First-principles data

rhombohedral BaTiO3, substitutional Rh impurity at the Ba site (Rh_Ba); r2SCAN; d_NN(Rh–O) at q = +2: 1.92 angstrom; magnitude of the Rh displacement from its lattice site for defect charge +2: 0.98 angstrom; d_NN(Rh–O) at q = +1: 1.93 angstrom; magnitude of the Rh displacement from its lattice site for defect charge +1: 0.98 angstrom; d_NN(Rh–O) at q = 0: 2.00 angstrom; magnitude of the Rh displacement from its lattice site for defect charge 0: 1.39 angstrom